First-principles data

According to r²SCAN, ZrLaSbO$_{6}$ (P$\bar{3}$1c, #163) has a quadrupole coupling size (Zr) of 29.3 MHz, a highest NQR line (Zr) of 8.80 MHz, a field gradient Vzz (Sb) of 1.75 ×10²¹ V/m², a field gradient's asymmetry (Sb) of 0.00, a quadrupole coupling size (Sb) of 22.9 MHz and a highest NQR line (Sb) of 6.88 MHz.